ScV2B6 [P6/mmm], neutral vacancy on the vanadium sublattice, 27-atom supercell, elemental reference states
functional: SevenNet-l3i5 (machine-learned potential)
formation energy: 3.31 eV

D03 Fe3Ga [Fm-3m], Sn dopant on a Fe site (next to 4 Fe and 4 Ga), on 1 of 24 sublattice sites
functional: DFT (r2SCAN)
lattice parameter a: 5.849 Å
average of the 8 shortest interatomic distances from the doping site: 2.670 Å
atomic volume change ΔΩ/Ω_0: 2.864 %

ordered ScSBr0.5I0.5, neutral vacancy on the Sc sublattice (next to 2 I and 4 S) in a sheet, supercell of 36 atoms
functional: DFT-PBEsol
remark: doubtful
vacuum work function: 6.18 eV

CrNi6Sb [P4/mmm], neutral vacancy on the Cr sublattice, 32-atom supercell, elemental reference states
functional: PET-OMat-S (machine-learned potential)
formation energy: 1.32 eV

Rb2Na2ThO4 [C2/m], neutral H interstitial defect, 27-atom supercell, elemental reference states
functional: AM05
remark: doubtful: it includes the strain energy of another functional's geometry
formation energy: 0.78 eV

LaPtPdAl2 [P4/nmm], (100) face, 4.4 Å slab
functional: DFT-PBEsol
remark: doubtful
D(E) averaged from about 0.2 eV below to about 0.2 eV above E_F: 0.567 states/eV per atom

Cu4Te2S [P2_1/m], neutral N interstitial defect, supercell of 28 atoms
functional: vdW-DF-cx
D(E) averaged from about 0.4 eV below to about 0.4 eV above E_F: 0.484 states/eV per atom

Nb4Pd9Pt3 [Cm]
functional: BEEF-vdW
formation energy from the elements: -0.48 eV/atom

Ta8Mo [I4/mmm], (100) surface, 14.7 Å film
functional: EAM (force field)
surface energy: 2.45 J m-2

CdHgZnS3 [P2_1], In dopant on a Hg site, on 1 of 6 sublattice sites
functional: BLYP
remark: doubtful: it includes the strain energy of another functional's geometry
ΔE_sub: 0.13 eV

Zr3NbN3 [Cmcm], (001) surface, 11.5 Å film
functional: SG4
vacuum work function: 2.89 eV

Sr3Cd2P4 [C2/m], (010) surface, 8.6 Å film
functional: hybrid DFT (HSE06)
computed band gap E_g: 0.78 eV

CaAu2Al [Pnma], (100) face, 3.7 Å slab
functional: vdW-DF2
remark: doubtful: it includes the strain energy of another functional's geometry
surface energy: 0.64 J m-2

Ag3In [C2/m], Zn dopant on an In site, on 1 of 8 sublattice sites
functional: WC
D(E) averaged from about 0.4 eV below to about 0.4 eV above E_F: 0.306 states/eV per atom

Cd2ZnS2Te [P3m1], (11-20) face, 4.1 Å slab
functional: HSE03+SOC
computed min. direct gap: 2.877 eV

14H-plumbous iodide
functional: HISS
computed band gap E_g: 3.15 eV
expt.: PbI2 (P-3m1): band gap 2.3 eV

RbAg3Se2 [P-3m1], S dopant on a Se site, on 1 of 12 sublattice sites
functional: hybrid DFT (HSE06)
computed largest gap near E_F: 2.582 eV
computed energy gap between occupied and unoccupied states: 2.582 eV

MnCu4In [P6_3mc], (10-10) face, 12.7 Å slab
functional: hybrid DFT (HSE06)
D(E) averaged from about 0.2 eV below to about 0.2 eV above E_F: 0.276 states/eV per atom
spin polarization near E_F: -1.88 %

Zr2TiN [P6_3/mmc]
functional: PET-OMat-S (machine-learned potential)
volume: 16.9 Å³/atom

Pd2AuBi4 [R-3m], (10-11) face, 11.8 Å slab
functional: HISS
remark: doubtful: it includes the strain energy of another functional's geometry
surface energy: 0.46 J m-2

Ge2N2O [Cm], Ag dopant on a Ge site, on 1 of 12 sublattice sites
functional: PET-OMat-S (machine-learned potential)
ΔE_sub: 6.97 eV

SrAuP [P213], K substituting for Sr, 1 in 8
functional: DFT (LDA)
computed largest gap near E_F: 0.377 eV
computed energy gap between occupied and unoccupied states: 0.000 eV

Nb3Ir4Zn [P4/mmm], Ru dopant on an Ir site (next to 4 Ir and 8 Nb), on 1 of 16 sublattice sites
functional: DFT-PBEsol
D(E) averaged from about 0.4 eV below to about 0.4 eV above E_F: 0.795 states/eV per atom

Cs3Au2I [P4/mmm], S dopant on an I site, on 1 of 4 sublattice sites
functional: DFT (r2SCAN)
lattice parameter a: 4.359 Å
c: 13.12 Å
average of the 14 shortest interatomic distances from the doping site: 4.049 Å
atomic volume change ΔΩ/Ω_0: -2.503 %